With r²SCAN, we obtain for AuCo2Ti3 (P4/mmm, tetragonal) a wavelength at the reflectance minimum of 540 nm and a R_min at the reflectivity dip of 43 %.
Calculations on Fe2K2Rb4O5 (C2/m, monoclinic) with HSE06 yield a largest sphere-integrated Fe moment magnitude of 3.26 Bohr magnetons and a largest sphere-integrated O moment magnitude of 0.14 Bohr magnetons.
Calculations on Ag2NiNpO6 (R-3) with r2SCAN+U yield a magnitude of the Ag spin magnetic moment with spin-orbit coupling of 0.14 Bohr magnetons, a magnitude of the Ni spin magnetic moment with spin-orbit coupling of 1.60 Bohr magnetons, a magnitude of the Np spin magnetic moment with spin-orbit coupling of 0.25 Bohr magnetons and a net spin moment with SOC of 1.04 μB per formula unit.
With r²SCAN, we obtain for Al4Au4Ca (P4_2/nmc, tetragonal) a D(E_F) with spin-orbit interaction of 0.32 per eV per atom.
Calculations on Zn4CuLa2Ge3 (P-4m2, tetragonal) with r²SCAN yield an absolute value of the nuclear quadrupole coupling constant of copper of 23.0 MHz and a max. NQR freq. (Cu) of 11.5 MHz.
Calculations on AgGe3Te4 (Imm2, orthorhombic) with r2SCAN+rVV10 yield an unscreened Drude ħω_p of 3.92 eV, a minimum unscreened plasma energy over polarizations of 2.92 eV, a lowest plasmon frequency of 16.43 eV, a negative of the ratio of the real to the imaginary part of the permittivity at 633 nm of 0.14, a solar-weighted absorptance of an optically thick sample of 34 % and a T_lum (film thickness 10 nm) of 11 %.
Calculations on K2GeBr2Cl2 (I4/mmm, tetragonal) with r2SCAN+rVV10 yield a principal EFG component V_zz at the K site of -0.50 ×10²¹ V/m², a K-site field-gradient asymmetry parameter of 0.00, an absolute value of the nuclear quadrupole coupling constant of potassium of 0.727 MHz, a max. NQR freq. (K) of 0.364 MHz, a principal EFG component V_zz at the Ge site of -0.75 ×10²¹ V/m² and a Ge-site field-gradient asymmetry parameter of 0.00.
With r²SCAN, we obtain for Ti4N (Pm-3m, cubic) a C11 of 263 GPa, a C12 of 115 GPa and a C44 of 100 GPa.
Calculations on LiGeVO5 (P2_1/m, monoclinic) with r2SCAN with spin–orbit coupling yield a r2SCAN gap with SOC of 2.54 eV.
Calculations on CoLiF4 (P2_1/c, monoclinic) with r2SCAN+U yield a C44 of 58.2 GPa, a C55 of 37.2 GPa, a C66 of 47.7 GPa, a C15 of 6.6 GPa, a C25 of -16.9 GPa and a C35 of -6.0 GPa.
With r2SCAN+rVV10, we obtain for Na4EuSi2Se6 (C2) a theoretical minimum direct band gap of 0.82 eV.
Calculations on V2Sr3O3S4 (P6_3, hexagonal) with r²SCAN yield an incompressibility of 54 GPa.
Calculations on C10H12S3 (C2/m, monoclinic) with r2SCAN+rVV10 yield a volume per atom of 10.1 Å3/atom.
With r²SCAN, we obtain for PtCd2O4 (Pbam, orthorhombic) a volume per atom of 12.2 Å3/atom.
Calculations on LaScGa2 (P4/mmm) with r²SCAN yield a formation enthalpy of -0.64 eV atom⁻¹.
Calculations on V2Yb2O7 pyrochlore with r2SCAN+U yield an average Bader volume of Yb of 11.9 Å³, an average Bader volume of V of 6.9 Å³ and an average Bader volume of O of 12.1 Å³.
With r²SCAN, we obtain for CrW3B4 (Imm2, orthorhombic) a closest B–B contact distance of 1.84 angstrom, a Cr–B nearest-neighbor distance of 2.22 angstrom and a W–B nearest-neighbor distance of 2.29 angstrom.
With r²SCAN, we obtain for Y3RhSn3Ge2 (P-62m) a worst-axis resistivity scaling figure of merit ρ_0 × λ of 23.2 ×10⁻¹⁶ Ω m².
With r²SCAN, we obtain for BaCoGe2 (Cmcm) a Drude plasma frequency of 2.49 eV, a √⟨v_F²⟩ of 3.64 ×10⁵ m/s, a ρ_0λ product of 30.7 ×10⁻¹⁶ Ω m², a ħω_p,min of 1.08 eV, a largest intraband plasma frequency of 3.72 eV and a ρλ product along the best axis of 13.5 ×10⁻¹⁶ Ω m².
Calculations on P2S7 (P-1, triclinic) with r2SCAN+rVV10 yield a C24 of 1.2 GPa, a C25 of 0.6 GPa, a C26 of -0.6 GPa, a C34 of -1.9 GPa, a C35 of -9.1 GPa and a C36 of 2.3 GPa.
With r²SCAN, we obtain for CuTi4C2 (Cmcm, orthorhombic) a real part of the dielectric constant at a wavelength of 633 nm of 3.0 and an imaginary permittivity ε″ at 633 nm of 14.
Calculations on PbTcO4Br (C2/m) with r2SCAN+rVV10 shifted to the HSE06 gap yield a refractive index along the b axis at 589 nm of 2.16, a n (λ = 589 nm, E at 40° to c) of 2.37 and a refractive index at 589 nm for light polarized at 26° to a of 2.38.
With r²SCAN, we obtain for BiIrAs (P2_1/c, monoclinic) a CBM effective mass of 0.33 m_e.
Calculations on K3NaU3S8 (R-3m) with r2SCAN+rVV10 yield a volume per atom of 27.4 Å3/atom.
With r²SCAN, we obtain for SnNbTa4 (C2/m, monoclinic) a Ta 5d electron count per atom (filled states) of 4.0, a normalized first moment of the occupied Ta 5d projected density of states about E_F of -2.17 eV, a Nb 4d electron count per atom (filled states) of 4.4, a normalized first moment of the occupied Nb 4d projected density of states about E_F of -2.03 eV, a Sn 5s electron count per atom (filled states) of 1.2 and a normalized first moment of the occupied Sn 5s projected density of states about E_F of -8.72 eV.
With r²SCAN, we obtain for ZrTiAs2 (P63mc) a volume per atom of 18.9 Å3/atom.
Calculations on OsFeRbP2 (I-4m2, tetragonal) with r²SCAN yield a volume per atom of 20.4 Å3/atom.
With r2SCAN+rVV10, we obtain for Cs4NpS4 (I-42m) a magnetization M of 0.00 μB/atom.
With r2SCAN+rVV10, we obtain for La7SbP5 (Cmcm, orthorhombic) a principal EFG component V_zz at the Sb site of -8.56 ×10²¹ V/m², a Sb-site field-gradient asymmetry parameter of 0.65, an absolute value of the nuclear quadrupole coupling constant of antimony of 112 MHz and a max. NQR freq. (Sb) of 31.5 MHz.
Calculations on WNb2Ta (P2/m, monoclinic) with r²SCAN yield a real part of the dielectric constant at a wavelength of 633 nm of -1.3 and an imaginary permittivity ε″ at 633 nm of 21.
With r2SCAN+rVV10 shifted to the HSE06 gap, we obtain for Na3K2CsCl6 (C2/m, monoclinic) an E_onset (direct absorption, α = 1/μm) of 6.34 eV, a theoretical onset–gap separation (E_onset − E_gap) of 0.10 eV, an E_onset (direct absorption, α = 10/μm) of 7.07 eV, a coefficient of direct absorption for 589 nm light of 0.00 per μm and a maximum theoretical PV efficiency for a 0.5-micrometer-thick absorber (direct absorption only) of 0.0 %.
Calculations on ordered PdTe0.5Se1.5 (C2/m, monoclinic) with r2SCAN+rVV10 yield a Drude plasma frequency of 4.14 eV, a √⟨v_F²⟩ of 5.83 ×10⁵ m/s, a ρ_0λ product of 17.6 ×10⁻¹⁶ Ω m², a ħω_p,min of 3.80 eV, a largest intraband plasma frequency of 4.38 eV and a ρλ product along the best axis of 16.0 ×10⁻¹⁶ Ω m².